PBE0 gives a Geᵢ⁰ center in BaGeOsO₆ (space group P312, No. 149) (27-atom cell) (remark: doubtful: the run may have ended in a false, metastable or unconverged electronic or spin state) a calculated E_gap (HOMO-LUMO) of 0.000 eV.
DFT-r2SCAN predicts that Ni substituting for Cu in LaCu4Ga (space group F-43m) (1 in 16) has a calculated E_gap (HOMO-LUMO) of 0.000 eV.
DFT-HSE06 gives substitutional vanadium on the Cd site in CdGeP₂ chalcopyrite (10% V) a calculated E_gap (HOMO-LUMO) of 1.131 eV, a net magnetic moment of the simulation cell (spin only) of 3 μB and a maximum local spin moment of 2.437 μB.
DFT-HSE06 predicts that a S_{O} center (4-fold site) in Cu₂WO₅ (space group C2/m, No. 12) (1 in 20) has a calculated E_gap (HOMO-LUMO) of 2.387 eV, a net magnetic moment of the simulation cell (spin only) of 8 μB and a maximum local spin moment of 0.769 μB.